Calculated properties

At the LC-ωPBE-D3(BJ)/SMD//B3LYP-D4 level, Si-H bond oxidation by ClO⁻ in water (Si cluster model Si(SiH<sub>3</sub>)F<sub>2</sub>-H) (microsolvated by 3 additional H2O, c(etchant) = 1 mol/L, oxidation in multiple steps) (remark: this method missed its lab check; no saddle was found, so a constrained structure stands in for it) shows a Gibbs free energy change at 25 °C from the separated reactants to transition state 1 (Si-O bond-forming step) of 39.0 kJ mol⁻¹.

According to ωB97X-D3(BJ), the reactant adduct in the vapor-phase protolysis step ScClF₂ + HF → ScF₃ + HCl (singlet) has a r(Sc–Cl) of the scissile bond of 2.39 Å, a Sc-Cl MBO (bond broken on reaction) of 0.79, a r(H–F) of the scissile bond of 0.98 Å, a H-F MBO (bond broken on reaction) of 0.79, a scandium–fluorine distance for the bond that the reaction forms of 2.20 Å and a Sc-F MBO (bond formed on reaction) of 0.29.